First-principles data

## La8PTe4S3 (R-3m)
r2SCAN+rVV10 results
tellurium 5s band centre (filled states only, Fermi level at zero): -11.91 eV
per-atom electron population of the occupied Te(5p) states: 4.4
tellurium 5p band centre (filled states only, Fermi level at zero): -3.58 eV
per-atom electron population of the occupied S(3p) states: 4.5
sulfur 3p band centre (filled states only, Fermi level at zero): -4.68 eV